First-principles data

- reaction Co(CO)(NO)(PF₃)(g) + e⁻ → Co(NO)(PF₃)⁻(g) + CO(g): ωB97M-V//ωB97X-D3(BJ) (remark: not checked against measurements; spin-contaminated) thermodynamic energy threshold E_thr at 0 K -0.30 eV
- Cu in place of one Mo atom 2.5 Å below the Mo(111) surface: rev-vdW-DF2 Cu z-coordinate relative to the top atoms of the clean slab (positive towards vacuum) -2.53 Å, Cu displacement from the ideal lattice site 0.08 Å, distance from the copper atom to its nearest molybdenum neighbor 2.59 Å, Bader charge of the copper atom -0.30 e, largest atomic displacement in the host lattice 0.06 Å
- clean NiSi(010) slab (Miller indices referred to the Pnma cell with b shortest), Ga atom (in CH3Ga; bonded to C, and to 2 Ni and 2 Si of the surface) of reacted GaMe3 (split into CH3Ga (on Ni and Si) and 2 × CH3 (on Si)), 0.89 nm⁻² coverage: PBEsol ΔSCF on r2SCAN+rVV10 geometries (remark: its lab check passed, but had no case like this; the thin slab distorts; the surface is metastable, as it has a lower form; its calibration, in a metal, may not carry over; other products may be lower) BE(Ga 2p3/2) relative to the Fermi edge with single-line experimental calibration 1116.18 eV
- 3C-SiC [F-43m], Nb on C's site, charge +3, Nb relaxed off the site, like an interstitial beside a vacancy, no free-carrier scattering: HSE06 (partly with r2SCAN force constants) + T-matrix and Boltzmann transport (remark: the same calculation in r2SCAN missed its lab check on dopants that give free carriers; the defect's scattering is probably a little low; may not be converged in the phonon mesh) critical defect density n_c for a 10% loss of lattice thermal conductivity (LTC) at 300 K 1.2e+18 per cm³, critical defect density n_c for a 50% loss of lattice thermal conductivity (LTC) at 300 K 2.4e+19 per cm³